r2SCAN run on Li4Ca3P4 [Immm, orthorhombic] finished: electronic permittivity by r2SCAN = 8.09
r2SCAN run on SrCu2O2 [I41/amd, tetragonal] finished: electronic permittivity by r2SCAN = 5.56
r2SCAN run on CsBiZnTe3 [Cmcm] finished: electronic permittivity by r2SCAN = 10.52
r2SCAN run on Ga2Te3 [Cc, monoclinic] finished: electronic permittivity by r2SCAN = 9.57
r2SCAN run on chalcopyrite CdSiP2 finished: electronic permittivity by r2SCAN = 9.60
r2SCAN run on BaSrLuBiO6 [Pc, monoclinic] finished: electronic permittivity by r2SCAN = 4.51
r2SCAN run on MgZn4O5 [P3m1, trigonal] finished: electronic permittivity by r2SCAN = 3.95
r2SCAN run on CdBeS2 [I-42d, tetragonal] finished: electronic permittivity by r2SCAN = 5.37
r2SCAN run on orthorhombic MgGeN2 [Pna21, orthorhombic] finished: electronic permittivity by r2SCAN = 4.66
r2SCAN run on AgCuCdSiTe4 [I-4, tetragonal] finished: electronic permittivity by r2SCAN = 10.27
r2SCAN run on Cu2ZnSiSe3S [Cm, monoclinic] finished: electronic permittivity by r2SCAN = 7.90
r2SCAN run on Li4ZnTeO6 [C2, monoclinic] finished: electronic permittivity by r2SCAN = 3.32
r2SCAN run on BaPd2S4 [P21/m, monoclinic] finished: electronic permittivity by r2SCAN = 9.17
r2SCAN run on NaSmS2 [R-3m] finished: electronic permittivity by r2SCAN = 4.90
r2SCAN run on B2S2O9 [C2] finished: electronic permittivity by r2SCAN = 2.59
r2SCAN run on Li3CuNb4O12 [P1, triclinic] finished: electronic permittivity by r2SCAN = 5.81
r2SCAN run on CuAl3P2Se2 [P-4m2, tetragonal] finished: electronic permittivity by r2SCAN = 7.11
r2SCAN run on La2ReO5 [I4/m] finished: electronic permittivity by r2SCAN = 4.92
r2SCAN run on ScGa3N4 [Cm, monoclinic] finished: electronic permittivity by r2SCAN = 5.77
r2SCAN run on MgZn3Se4 [P-43m] finished: electronic permittivity by r2SCAN = 5.77
r2SCAN run on SrO2 [Immm, orthorhombic] finished: electronic permittivity by r2SCAN = 2.97
r2SCAN run on SrCd2O3 [Cmcm, orthorhombic] finished: electronic permittivity by r2SCAN = 4.30
r2SCAN run on MgZn3O4 [Cm, monoclinic] finished: electronic permittivity by r2SCAN = 3.81
r2SCAN run on ilmenite NaSbO3 finished: electronic permittivity by r2SCAN = 3.10